RPBE//r2SCAN+rVV10 predicts that the ligand transfer F* + SiCl4 → Cl* + SiFCl3, which hands Cl to the added Al atom (originally bonded to 5 F; already with 2 Cl in place of as many F) on α-AlF3(01-12) with one extra AlF3 formula unit (1.92 nm² cell) (remark: not checked against measurements; other bonds change too) has a reaction energy before product desorption, relative to the separated reactants of 0.44 eV.
optB88-vdW//rev-vdW-DF2 gives the reaction Ta(N(CH3)2)2(NH2)* + H* → Ta(N(CH3)2)(NH2)* + HN(CH3)2* on N-terminated ε-TaN(10-11) (remark: this method puts whole depositions too far uphill) a reaction energy for separately adsorbed reactants and products of 0.57 eV.
RPBE//r2SCAN+rVV10 predicts that the etch step *RuOCl + *Cl → RuOCl2(g) (the Ru is an adatom, and takes Cl from the terrace) on Ru(0001) with 1.0 Cl per nm² on its terrace (1.01 nm² cell) (remark: not checked against measurements; its electronic state is in doubt; the open-shell product is less sure) has a ΔEr for forming the separated products of 3.83 eV and a desorption energy of the volatile product of 3.14 eV.
r2SCAN+rVV10 predicts that the reaction Mo(NtBu)2(NMe2)2 → Mo(NtBu)2(NMe2)* + NMe2* (Mo(NtBu)2(NMe2)2 = bis(tert-butylimido)bis(dimethylamido)molybdenum) at a full inhibitor layer of bis(dimethylamino)dimethylsilane (bound by SiMe2(NMe2)2 → SiC6H17N2* + ½ H2; 2.0 per nm²) on clean Mo(110) (1.54 nm² cell) (remark: not checked against measurements; a product has no bond to the surface, and might desorb; the inhibitors move aside, over an unknown barrier) has a ΔE_rxn (separated reactants → adsorbed products) of -0.19 eV.
rev-vdW-DF2 predicts that C2H5* → CH3CH* + H* on Ru/Si-terminated RuSi(110) with the CsCl structure (remark: not checked against measurements) has a reaction energy for separately adsorbed reactants and products of 0.38 eV.
rev-vdW-DF2 on r2SCAN+rVV10 geometries gives the reaction Hf-O + H2O → Hf-OH + H-O of one molecule with one Hf-O bond in amorphous-phase HfSiO4 (at one 1.87 Å bond picked for a low product, with the attacked Hf bonded to 6 O, and the leaving O to 2 Hf at an angle of 149° to the bond) (remark: the same calculation in r2SCAN+rVV10 missed its lab check on reaction energies; a learned potential made the glass; other bonds change too; the search is unsure in glasses with a metal; the molecule splits at another bond first; the attacked bond doesn't fully break) an overall reaction energy from the free gas molecule and guest-free glass to the product (negative if downhill) of -1.53 eV.
HSE06-D3(BJ)//r2SCAN+rVV10 predicts that the etch step (*Ge)GeCl3 + *Ge-Cl → *Ge-*Ge + GeCl4(g), where the two that stay were already bonded before the step (GeCl4 leaving, with a neighbour's Cl; once the site has reacted with 2 Cl2) on dimer-reconstructed Ge(100)-(2×1) surface with each dimer atom capped by one Cl (1.28 nm² cell) (remark: not checked against measurements; includes the strain of a crowded layer) has a reaction energy with the adsorbed products as the final state of -0.23 eV.
r2SCAN+rVV10//rev-vdW-DF2 predicts that CH2C(CH2)NH2* ⟶ CH2C(CH2)NH* + H* at the Ni-terminated (100) facet of δ-phase Ni2Si (lattice constants b < a < c) (remark: not checked against measurements) has a reaction energy for separately adsorbed reactants and products of 0.48 eV.
HSE06-D3(BJ)//r2SCAN+rVV10 predicts that the reaction [C6H4N3]* + RuO4 → [C6H4N3]O2RuO2* at a full inhibitor layer of benzotriazole (bound by benzotriazole + OH* → C6H4N3* + H2O; 2.1 per nm²), less one molecule per cell, on amorphous SiO2 film surface with an areal OH density of 4.1/nm² (1.45 nm² cell) (remark: not checked against measurements; one patch of a glass that a learned potential made; the reference layer relaxed to a lower form; the slab has a lower form) has a ΔE_rxn (separated reactants → adsorbed products) of -1.68 eV.
optB88-vdW//rev-vdW-DF2 gives the reaction SiCl3F* → SiCl2F* + Cl* on Si-terminated C49-TiSi2(021) (axes a < c < b) (remark: not checked against measurements) a reaction energy for separately adsorbed reactants and products of -1.08 eV.
rev-vdW-DF2 predicts that the reaction CH3NHCH* → CH3NHC* + H* on Rh(111) (remark: not checked against measurements) has a reaction energy for separately adsorbed reactants and products of -0.47 eV.
optB88-vdW//rev-vdW-DF2 gives the elementary step CO2* + * → CO* + O* on Mo5Si3(110) with Si termination (remark: not checked against measurements) a reaction energy for separately adsorbed reactants and products of -1.46 eV.
r2SCAN+rVV10//rev-vdW-DF2 predicts that the elementary step SiHCH3* + * → SiCH3* + H* on NiSi2(111) with Si termination (remark: not checked against measurements) has a reaction energy for separately adsorbed reactants and products of -0.09 eV.
r2SCAN+rVV10 gives the reaction Al-O + NH3 → Al-NH2 + H-O of one molecule with one Al-O bond in amorphous-phase HfAl2O5 (at one 1.83 Å bond picked for a low transition state and for a low product, with the attacked Al bonded to 4 O, and the leaving O to 2 Al and 1 Hf at angles of 109° and 132° to the bond) (remark: this method missed its lab check on reaction energies; a learned potential made the glass; other bonds change too; the search is unsure in glasses with a metal) an overall reaction energy from the free gas molecule and guest-free glass to the product (negative if downhill) of -0.12 eV.
optB88-vdW//rev-vdW-DF2 gives the Al(CH2CHCH2)(CH3)2* fragmentation step giving Al(CH2CHCH2)(CH3)* + CH3* on a NiAl(110) slab with an Al/Ni mixed termination (remark: this method puts whole depositions too far uphill) a reaction energy for separately adsorbed reactants and products of 0.13 eV.
r2SCAN on r2SCAN+rVV10 geometries predicts that the reaction Si-O + H2O → Si-OH + H-O of one molecule with one Si-O bond in amorphous-phase ZrSiO4 (at one 1.58 Å bond picked as typical, with the attacked Si bonded to 4 O, and the leaving O to 1 Si and 1 Zr at an angle of 140° to the bond) (remark: the same calculation in r2SCAN+rVV10 missed its lab check on reaction energies; a learned potential made the glass; other bonds change too; the search is unsure in glasses with a metal; the attacked bond doesn't fully break) has an overall reaction energy from the free gas molecule and guest-free glass to the product (negative if downhill) of 0.59 eV.
RPBE//rev-vdW-DF2 predicts that Si2H6* + Br* → SiH3SiH2* + HBr* on Si-terminated tetragonal WSi2(112) (remark: not checked against measurements) has a reaction energy for separately adsorbed reactants and products of 0.63 eV.
rev-vdW-DF2//r2SCAN+rVV10 predicts that the reaction Ga(CH3)3(g) + H* → Ga(CH3)2* + CH4(g) (exchange with a surface group; the molecule's C atom bonds to the surface group's H atom, and the rest of the molecule stays on the surface) at a surface N adatom on H-covered GaN(0001)-2×2 with N adatoms (1.05 nm² cell) (remark: not checked against measurements) has an overall reaction energy, from separated reactants to separated products of -0.84 eV, a reaction energy ΔE, separated reactants → adsorbed products (before desorption) of -1.06 eV and a desorption energy of the gas-phase product of 0.21 eV.
r2SCAN+rVV10 predicts that the reaction O-H* + MoCl5 → O-MoCl4* + HCl at a full inhibitor layer of acetic acid (bound by AcOH + OH* → C2H3O2* + H2O; 5.6 per nm²), less one molecule per cell, on model native oxide of Cu: Cu2O(100), bridging OH coverage 5.6 per nm² (1.43 nm² cell) (remark: not checked against measurements; the separated products may be too high) has an energy of the separated products relative to the separated reactants of -1.14 eV.
RPBE//rev-vdW-DF2 gives the reaction SiHCl2* → SiCl2* + H* on Si-terminated CoSi2(111) (remark: not checked against measurements) a reaction energy for separately adsorbed reactants and products of -0.21 eV.
optB88-vdW//rev-vdW-DF2 gives CH2CHCH2O(ads) → CH2CHCHO(ads) + H(ads) on the Cu(111) surface (remark: not checked against measurements) a reaction energy for separately adsorbed reactants and products of 0.27 eV.
optB88-vdW//r2SCAN+rVV10 gives the reaction Hf(NEtMe)4 → HfC12H32N4(H)* (in which the surface's O-H bond parts, with what it took from the surface in brackets; Hf(NEtMe)4 = tetrakis(ethylmethylamido)hafnium) at a full inhibitor layer of (dimethylamino)trimethylsilane (bound by SiMe3(NMe2) + H* → SiC3H9* + C2H7N; 2.5 per nm²) on amorphous HfO2 film surface with an areal OH density of 6.7/nm² (1.19 nm² cell) (remark: not checked against measurements; a product has no bond to the surface, and might desorb; one patch of a glass that a learned potential made) a ΔE_rxn (separated reactants → adsorbed products) of -0.96 eV.
r2SCAN+rVV10//rev-vdW-DF2 gives *CH3CCH → *CH3CC + *H on the Al/Sc-terminated Al3Sc(111) facet (remark: not checked against measurements) a reaction energy for separately adsorbed reactants and products of 0.22 eV.
optB88-vdW//rev-vdW-DF2 gives the reaction CH3C(CH3)NH* → CH3C(CH3)N* + H* on Si-terminated TaSi2(10-12) (remark: not checked against measurements) a reaction energy for separately adsorbed reactants and products of -0.29 eV.
rev-vdW-DF2 predicts that the reaction SiHI* → SiI* + H* on Si-terminated tetragonal MoSi2(112) (remark: not checked against measurements; the surface itself rearranges) has a reaction energy for separately adsorbed reactants and products of -0.18 eV.
r2SCAN+rVV10 gives the reaction GeH3CH3(g) → GeH2CH3* + H* (dissociative adsorption) at neighbouring atoms of two dimers in one row (bare Si and bare Si) on clean Si(001)-2x1 (2.36 nm² cell) (remark: not checked against measurements; other bonds change too; the product isn't quite the equation's) a reaction energy relative to the separated reactants of -2.05 eV.
optB88-vdW//rev-vdW-DF2 gives the W(CH3)3* fragmentation step giving W(CH3)2* + CH3* on an W(110) slab (remark: this method puts whole depositions too far uphill) a reaction energy for separately adsorbed reactants and products of -0.83 eV.
r2SCAN+rVV10//rev-vdW-DF2 predicts that the elementary step BF(ads) + H(ads) → HF(ads) + B(ads) on Ir(111) (remark: not checked against measurements) has a reaction energy for separately adsorbed reactants and products of 2.32 eV.
rev-vdW-DF2//r2SCAN+rVV10 gives the reaction [C2H5O]* + MoO2Cl2 → Cl* + [C2H5O]MoO2Cl at a full inhibitor layer of ethanol (bound by EtOH → C2H5O* + ½ H2; 5.4 per nm²) on clean Co(0001) (1.47 nm² cell) (remark: not checked against measurements; the separated products may be too high) an energy of the separated products relative to the separated reactants of -0.23 eV.
r2SCAN+rVV10//rev-vdW-DF2 predicts that the reaction Co(EtCp)* → Co(cyclo[C(CHCH3)CHCHCHCH])* + H* on Al/Co-terminated CoAl(110) (remark: this method puts whole depositions too far uphill; the energy of spin polarization is rev-vdW-DF2's; the program warned about an electronic state; the slab's lower magnetic state isn't used) has a reaction energy for separately adsorbed reactants and products of -0.46 eV.
HSE06-D3(BJ)//r2SCAN+rVV10 predicts that the reaction O-[C4H12NSi]* + AlMe3 → O-AlMe2* + [C4H12NSi]Me (AlMe3 = trimethylaluminium) at a full inhibitor layer of bis(dimethylamino)dimethylsilane (bound by SiMe2(NMe2)2 + H* → SiC4H12N* + C2H7N; 1.8 per nm²), less one molecule per cell, on amorphous Al2O3 film surface with an areal OH density of 7.2/nm² (1.11 nm² cell) (remark: not checked against measurements; one patch of a glass that a learned potential made; other bonds change too; the slab has a lower form) has a ΔE_rxn (separated reactants → adsorbed products) of -1.90 eV and an energy of the separated products relative to the separated reactants of -0.91 eV.
r2SCAN+rVV10 predicts that the etch step Cl2(g) → Cl (on a further Si) + Cl (on a further Si), with the surface's Ge-Si and Ge-Si parted (the first reaction of Cl2 near the Ge-Ge back bond of (*Ge)2(*SiH)GeH) on Si0.5Ge0.5(100)-(2×1) with one H per dimer atom (1.22 nm² cell) (remark: not checked against measurements; one random arrangement of the alloy; the path was followed in a higher electronic state) has a reaction energy from the separated reactants to the product of -1.36 eV.